DFT results

Compound & Space group & Case & Method & Remark & Alloy formation energy relative to the end members [meV atom⁻¹] & Alloy interaction parameter [eV per shared site] & Density [g cm⁻³] & Volume expansion relative to Vegard's rule [%] \\
\hline
BeS$_{0.108}$Se$_{0.892}$ & F-43m & randomly mixed alloy & r²SCAN & - & 4.9 & 0.102 & 4.08 & 0.0 \\
BaSrZnWO$_{6}$ & Fm-3m & randomly mixed alloy & r²SCAN & The cell didn't keep the structure that is given, since the atoms of one kind of site moved 0.11 Å together, so its values are those of a distorted form & 2.3 & 0.047 & 7.30 & 0.0 \\